DFT results

We ran rev-vdW-DF2 on Mo(HI)(NH)I2 adsorbed on Mo/N-terminated β-Mo2N(001) (remark: a bond is so stretched that an adsorbate may be little more than its pieces; the program warned about an electronic state; some starts fell apart, so it may be short-lived) and found that its intra-adsorbate Mo–N bond length is 2.08 Å and its intra-adsorbate N–H bond length is 1.02 Å.